[r²SCAN+D3(BJ)] ScAgF4 (P21/c), (110)-oriented surface, 9.7 Å thick film: E_vac − E_CBM = 4.05 eV
[DD-r²SCANH] Ba2HgS3 (Pnma), P at the S position (site 3 of 3), with 8.33% phosphorus: theoretical HOMO-LUMO energy gap ΔEHL = 0.609 eV, total magnetization of the cell = 1 μB, largest on-site spin moment = 0.384 μB
[DFT-r2SCAN] YCu2Ga2 (P4/nmm): density of states within about 0.2 eV of the Fermi energy = 0.440 states/eV per atom
[N12] Sc6PdSi2 (P31m), neutral Si vacancy, 27-atom cell, from the pure elements (remark: doubtful: it includes the strain energy of another functional's geometry): E_form = 2.70 eV